DFT results

| Compound | Space group | Functional | Result |
|---|---|---|---|
| TlGeI2Cl | Pc | r2SCAN+rVV10 | calculated density 5.21 g/cm3; signed distance to the hull of all other phases (positive above) 38 meV atom⁻¹; cohesive energy per atom 2.78 eV/atom |
| cubic LiPtZnSb | #216 | r²SCAN | calculated density 9.89 g/cm3; signed distance to the hull of all other phases (positive above) 179 meV atom⁻¹; cohesive energy per atom 3.25 eV/atom; total DOS at the Fermi energy 0.23 per eV per atom |